First-principles data

Formula	Symmetry	System	Theory	Remark	Surface energy [J/m²]
orthorhombic Cu₂LaSb₂ (150)	Cmcm	-	r²SCAN+rVV10	-	0.98
cubic Ru₄SiTi₃ (321)	Im3̄m	-	r2SCAN	-	2.91
wurtz-stannite AgCd₂GaS₄ (010)	-	-	r²SCAN+rVV10	-	0.52
orthorhombic Ca₃CdO₄ (001)	Imm2	-	r2SCAN	-	0.84
melilite-type Ba₂Ge₂MgO₇ (001)	-	-	r2SCAN	-	0.91
Zr6CuO	P-1	(201) surface	r2SCAN	perhaps lowered by a distortion	1.65
monoclinic LaSiTe₃ (011)	P2₁/c	-	r2SCAN	-	0.29
LiSrIn4	Immm	(130) surface	r2SCAN	perhaps lowered by a distortion	0.68
Li3SbO4	P2/c	(100) surface	r2SCAN	may be polar	3.08
double perovskite Ba₂MgO₆W (110)	Fm3̄m	-	r²SCAN+rVV10	-	1.37
wurtzite BP	P63mc	(21-30) surface	r2SCAN	-	1.73
MoFe2 Laves phase	P63/mmc	(11-23) surface	r2SCAN	-	2.78
orthorhombic CaIn₂Pt (112)	Cmcm	-	r2SCAN	-	0.90
AgAlSiTe4	I-4	(110) surface	r²SCAN+rVV10	may be polar	0.59
trigonal Bi₂Hg (0001)	P3̄m1	-	r²SCAN+rVV10	-	0.39
hexagonal Au₅Ca₄Ge₃ (0001)	P6̄m2	-	r2SCAN	perhaps lowered by a distortion	0.86
tetragonal BO₄V (100)	I4̄	-	r2SCAN	-	0.27
YCrO3	Pnma	(100) surface	r2SCAN	-	1.76
trigonal HfO₆PrSb (112̄2)	P312	-	r2SCAN	-	1.17
cubic Ni₂SiZn₃ (311)	Fd3̄m	NSP calculation	r2SCAN	-	1.60
rhombohedral BiGaSn₂ (101̄4)	R3m	-	r2SCAN	-	0.57
orthorhombic Al₂Fe₃Si₄ (131)	Cmcm	NSP calculation	r2SCAN	-	2.14
hexagonal close-packed Tm (202̄3)	-	-	r²SCAN+rVV10	perhaps lowered by a distortion	1.32
β-AgGaO₂ (320)	-	-	r2SCAN	may be polar	1.03